Computed values

When the HfNiGa(20-21) surface (space group #189) (no spin) is calculated with DFT (r2SCAN), the surface energy is 2.1 J/m2.